Q: What does MACE-MPA-0 (machine-learned potential) give for tetragonal YLuHgO2 (#107) (remark: doubtful: it relaxed to a cell whose proportions differ from the given one's by over 8%)?
A: The B_0 is 63 GPa.

Task: estimate the DFT-r2SCAN result for orthorhombic GeSi3C3Sn (#38).
Answer: E_form 0.22 eV/atom